crystal & symmetry & system & functional & remark & surface energy γ [J/m2] \\
\hline
monoclinic Au1 Pd4 Sn1 & C2/m, No. 12 & (110) surface, 3.6 Å thin film & r2SCAN & - & 1.53 \\
hexagonal Au1 C2 Si1 V4 & P$\bar{6}$m2, No. 187 & (11$\bar{2}$0) surface, 5.8 Å thin film & vdW-DF-C09 & doubtful: it includes the strain energy of another functional's geometry & 3.23 \\
Fe6Co & R-3 & (11-20) surface, 10.5 Å film & MACE-MPA-0 (machine-learned potential) & - & 2.76 \\
kullerudite (nickel diselenide) & - & (001) surface, 5.4 Å thin film & HSE06 & doubtful: it includes the strain energy of another functional's geometry & 0.30 \\
Ga2AlP3 & C2 & (100) surface, 11.6 Å film & r2SCAN & - & 1.01 \\
orthorhombic B1 Pt2 & Fddd, No. 70 & (010) surface, 4.3 Å thin film & PET-MAD-S 1.6 (machine-learned potential) & doubtful & 1.63 \\
tetragonal Nb2 Pd1 & I4/mcm, No. 140 & (101) surface, 6.0 Å thin film & PBEsol & - & 2.32 \\
tetragonal Ir2 La1 Sc1 Ti1 & I$\bar{4}$m2, No. 119 & (100) surface, 8.5 Å thin film & optB86b-vdW & doubtful: it includes the strain energy of another functional's geometry & 1.57 \\
Ca4PbTe5 & I4/mmm & (100) surface, 9.0 Å film & LDA & doubtful: it includes the strain energy of another functional's geometry & 0.66 \\
NbNi3 & R-3m & (0001) surface, 6.4 Å film & r²SCAN+rVV10 & - & 2.63 \\
hexagonal Al1 Mg2 Pt1 & P6$_3$/mmc, No. 194 & (11$\bar{2}$0) surface, 10.9 Å thin film & PBEsol & - & 1.37 \\
monoclinic Mg1 O6 Si2 Zn1 & C2/c, No. 15 & (001) surface, 7.4 Å thin film & HSE06 & - & 1.43 \\